Relaxed structures from a DFT study of these cases:
- bulk wurtzite Al0.67Sc0.33N; ordered alloy with zigzag chains of the rarer cation, stress-free
- bulk fcc Al; stress-free
- a shorted capacitor of wurtzite Al0.67Sc0.33N (0001) between Al(111) electrodes; 8 cation planes thick, ordered alloy with zigzag chains of the rarer cation, fcc Al strained to fit the film, abrupt single-domain model

They can include metastable forms, forms that only their symmetry keeps from distorting, and reference structures, such as a clean host or a free molecule. Many lattices were held, and may come from another functional. Learned potentials proposed many of the starting structures, and made any amorphous part.

A periodic stack of film and electrode (72 Al, 47 N and 16 Sc atoms), relaxed in r2SCAN+rVV10 with its third lattice vector free:
135
Lattice="5.6364 0 0 0 9.8101 0 -2.6503 2.5927 32.2906" pbc="T T T"
Al 2.805 1.694 0.055
Al 5.624 3.21 0.058
Al 5.626 6.596 0.063
Al 2.808 8.113 0.078
N 2.874 1.796 1.926
N 0.056 3.106 1.923
N 0.06 6.702 1.937
N 2.628 4.899 2.046
N 2.877 8.015 1.954
N 5.452 9.814 2.087
Sc 4.708 4.899 2.295
Sc 1.889 9.816 2.28
Al 4.651 1.671 2.475
Al 1.833 3.238 2.468
Al 1.841 6.557 2.464
Al 4.662 8.148 2.47
N 4.57 1.792 4.363
N 1.756 3.117 4.355
N 1.771 6.673 4.369
N 4.582 8.03 4.376
N 4.817 4.909 4.52
N 2.006 9.792 4.63
Sc 2.741 4.886 4.8
Sc -0.101 9.828 4.794
Al 2.799 1.689 4.935
Al -0.021 3.238 4.921
Al -0.017 6.571 4.898
Al 2.804 8.122 4.851
N 2.851 1.798 6.824
N 0.047 3.147 6.809
N 0.067 6.719 6.78
N 2.648 4.928 6.972
N -0.198 9.84 6.971
Sc 1.899 9.838 7.246
Sc 4.729 4.923 7.299
Al 4.641 1.711 7.405
Al 1.821 3.254 7.407
Al 1.835 6.575 7.365
Al 4.683 8.156 7.367
N 1.755 6.742 9.222
N 4.549 8.057 9.221
N 4.582 1.806 9.275
N 1.762 3.17 9.277
N 4.806 4.938 9.446
N 1.99 9.843 9.384
Sc 2.718 4.947 9.806
Sc -0.097 9.839 9.791
Al 2.796 1.712 9.864
Al -0.019 3.256 9.882
Al -0.029 6.623 9.852
Al 2.788 8.173 9.863
N 2.864 1.813 11.735
N 0.05 3.158 11.748
N 0.058 6.742 11.716
N 2.874 8.064 11.726
N 2.63 4.945 11.948
N -0.184 9.847 11.937
Sc -0.896 4.95 12.27
Sc 1.917 9.846 12.291
Al -0.998 1.726 12.368
Al 1.823 3.248 12.372
Al 1.822 6.639 12.368
Al -0.993 8.16 12.37
N -1.078 1.836 14.241
N 1.746 3.142 14.248
N 1.739 6.749 14.238
N -1.076 8.048 14.243
N -0.808 4.947 14.381
N 2.006 9.85 14.395
Sc 2.728 4.949 14.708
Sc -0.094 9.852 14.721
Al 2.79 1.707 14.88
Al -0.033 3.275 14.866
Al -0.03 6.612 14.877
Al 2.785 8.179 14.873
N 2.85 1.807 16.777
N 0.024 3.181 16.754
N 2.619 4.953 16.787
N 0.032 6.712 16.773
N 2.844 8.083 16.759
N -0.201 9.858 16.797
Al -0.981 1.693 17.347
Al 1.83 3.31 17.315
Al 1.837 6.595 17.345
Al -0.987 8.212 17.324
Sc -0.986 4.941 17.391
Sc 1.835 9.846 17.393
Al -1.281 3.385 20.036
Al 1.599 3.405 20.029
Al 2.998 5.88 19.976
Al -1.219 8.311 20.032
Al 1.537 8.289 20.037
Al 0.179 10.785 19.978
Al 0.186 5.836 20.074
Al 3.004 10.741 20.075
Al 0.185 2.576 22.345
Al 3.003 7.48 22.345
Al 3.001 2.584 22.41
Al -1.232 5.045 22.396
Al 1.606 5.033 22.356
Al 0.182 7.489 22.41
Al -1.212 9.938 22.358
Al 1.584 9.951 22.398
Al 0.167 4.213 24.682
Al 2.984 9.117 24.681
Al 2.976 4.217 24.813
Al -1.256 6.654 24.784
Al 1.575 6.656 24.785
Al 0.158 9.122 24.813
Al -1.244 11.56 24.787
Al 1.561 11.56 24.784
Al -1.194 3.371 27.052
Al 1.54 3.425 27.075
Al 0.118 5.777 27.091
Al -1.281 8.333 27.072
Al 1.622 8.276 27.055
Al 2.933 10.683 27.091
Al 2.953 5.822 27.412
Al 0.131 10.724 27.396
Al 3.004 2.567 29.085
Al 0.17 7.475 29.083
Al 1.627 4.718 29.806
Al -1.111 5.243 29.805
Al -1.181 9.636 29.823
Al 1.708 10.169 29.823
Al -0.208 2.604 29.981
Al 2.606 7.529 29.966
N 1.888 4.447 31.707
N -0.939 5.641 31.697
N -0.924 9.35 31.726
N 1.884 10.553 31.723
N -0.575 2.585 32.012
Sc 2.897 2.596 31.968
Sc 0.08 7.492 31.976
N 2.248 7.495 31.979
